Q: What does DFT (PBEsol) give for In incorporated on the Al sublattice (In_Al) (next to 3 Ag and 9 Al) in Al2CuAg (P3m1) (substituted fraction x = 1/18)?
A: The substitution energy E_sub is 0.70 eV.

Task: estimate the hybrid DFT (HSE06) result for a neutral Y-site vacancy (V_Y) in Au6TiY (Pmm2) (relative to the pure elements, supercell of 32 atoms) (remark: doubtful: it includes the strain energy of another functional's geometry).
Answer: formation enthalpy 4.05 eV

Q: What does DFT (PBEsol) give for Ni4MgAs2 (P4_2/mnm)?
A: The bulk elastic modulus is 154 GPa.

Q: What does WC give for ordered Sc2Te1.75Se1.25 (P1) (remark: doubtful: it includes the strain energy of another functional's geometry)?
A: The formation enthalpy is -1.47 eV atom⁻¹.

Q: What does DFT (PBEsol) give for a neutral Y-site vacancy (V_Y) in ScYN2 (R-3m) (relative to the pure elements, supercell of 28 atoms) (remark: doubtful)?
A: The formation enthalpy is 8.62 eV.

Task: estimate the hybrid DFT (HSE06) result for the (110) surface of CoNi2Sn4 (C2/m) (3.8 Å film) (remark: doubtful: it includes the strain energy of another functional's geometry).
Answer: surface energy per unit area 0.84 J/m^2

Task: estimate the optPBE-vdW result for PtZrGe(11-20) (P6_3mc) (film thickness 8.6 Å) (remark: doubtful: it includes the strain energy of another functional's geometry).
Answer: surface energy per unit area 1.79 J/m^2

Q: What does OFR2 give for Mg incorporated on the Zn sublattice (Mg_Zn) (8-fold site) in Zn7Ru9Sb8 (Fm-3m) (substituted fraction x = 1/7)?
A: The electronic density of states near the Fermi level (within about 0.4 eV) is 0.743 states/eV per atom.

Q: What does DFT (r2SCAN) give for ZnNiHfMg(110) (F-43m) (film thickness 6.7 Å)?
A: The avg. NN distance rNN is 2.612 Å, the film thickness t from the outermost nuclear positions is 4.900 Å and the shortest nearest-neighbor distance is 2.476 Å.

Q: What does HSE12s give for the (100) surface of Ta4Ga2N (Pbam) (10.8 Å film)?
A: The vacuum work function is 4.42 eV.

Q: What does HISS give for Sn7Ti10(10-11) (P-31m) (film thickness 8.7 Å)?
A: The vacuum work function is 3.81 eV.

Q: What does BLYP give for a neutral Zn-on-Hf antisite defect (Zn_Hf) in HfZnN2 (I-42d) (relative to the pure elements, supercell of 32 atoms) (remark: doubtful: it includes the strain energy of another functional's geometry)?
A: The formation enthalpy is 6.51 eV.

Task: estimate the DFT (PBEsol) result for ordered SrS0.2Se0.8 (I4/mmm).
Answer: atomic volume 29.2 A^3/atom

Task: estimate the DFT (PBEsol) result for Ta incorporated on the Hf sublattice (Ta_Hf) in ZrHf2Ba3O9 (P-3m1) (substituted fraction x = 1/6).
Answer: substitution energy E_sub 2.36 eV

Q: What does vdW-DF2 give for the (10-10) surface of Y6FeSn2 (P-62m) (20.9 Å film)?
A: The electronic density of states near the Fermi level (within about 0.2 eV) is 0.945 states/eV per atom, the spin polarisation of the electronic states near the Fermi level is -2.01 % and the largest local spin magnetic moment μ_spin is 1.606 Bohr magnetons.

Task: estimate the r2SCAN+D3(BJ) result for Ge substituting for Te in Sb2Se2Te (R3m) (1 in 7).
Answer: a-axis lattice constant 4.092 Å, lattice parameter c 29.32 Å, doped-site bond distance d_avg, averaged over the 3 nearest neighbours 2.724 Å and per-atom volume change ΔV/V0 -1.838 %